GFN1-xTB (tight binding) run on B3AlP4 (space group P-4m2) finished: calculated energy band gap = 1.10 eV
DFT (PBEsol) run on Mo₂WN₃ (space group Cmc2₁, #36) finished: formation energy per atom = -0.53 eV per atom
PET-OMat-S+D3(BJ) (machine-learned potential) run on yttrium sesquitelluride (Y₂Te₃), ultrathin sheet finished: average two-dimensional elastic modulus E2D = 54.90 N/m
DFT (PBE) run on ScCu₂GaO₄ (space group P3̄m1, #164), -3% biaxial strain parallel to (0001) finished: average of the two in-plane principal stresses (tension taken as positive) = -7.759 GPa
DFT (PBE) run on HfZrSe4, sheet, +2% biaxial strain in its plane finished: ⟨dNN⟩ = 2.703 Å, separation of the outermost nuclei along the surface normal = 3.092 Å, shortest Zr nearest-neighbour distance = 2.720 Å, maximum distance from Zr to its first-shell neighbors = 2.724 Å
DFT (r2SCAN) run on TiMo2B6 (space group R-3m) finished: density of states within about 0.2 eV of the Fermi energy = 0.408 states/eV per atom
DFT (LDA) run on LiAgB₂ (space group P6̄m2, #187), at 6 GPa finished: density of states within about 0.2 eV of the Fermi energy = 0.148 states/eV per atom
DFT (PBEsol) run on magnesium metagermanate (MgGeO₃) (space group C2/m, #12), (001) in-plane biaxial strain of +2%, no out-of-plane cell relaxation (remark: doubtful) finished: strain energy per atom = 7.341 meV atom⁻¹
PBE+D3(BJ) run on AlB7N8 (space group Fmm2), at 0.5 GPa finished: calculated energy band gap = 3.58 eV
DFT (PBE) run on NbSiC2 (space group P63mc) finished: formation energy per atom = 0.10 eV per atom
DFT (PBE) run on YNb (space group Cm, #8) finished: cell volume per atom = 24.5 Å³/atom
MACE-MPA-0 (machine-learned potential) run on Ti₂NbN₃ (space group C2/m, #12), -2% biaxial strain parallel to (001) finished: strain energy per atom = 9.660 meV atom⁻¹, average of the two in-plane principal stresses (tension taken as positive) = -7.935 GPa
DFT (PBEsol) run on BFN (Ba₂FeNbO₆) (space group P4/mmm, #123), +1.6% biaxial strain parallel to (001) finished: cell volume per atom = 13.4 Å³/atom
DFT (PBEsol) run on Pb₂TiZrO₆ (space group Amm2, #38) finished: calculated energy band gap = 2.16 eV
DFT (PBEsol) run on MgHgSnGeO6 (space group R3) (remark: doubtful) finished: hole eff. mass (directional harmonic avg.) = 2.096 m_0
DFT (PBEsol) run on MoSSe, ultrathin sheet finished: wavenumber of the lowest-lying optical phonon at the Brillouin zone centre (negative if imaginary) = 159.0 cm⁻¹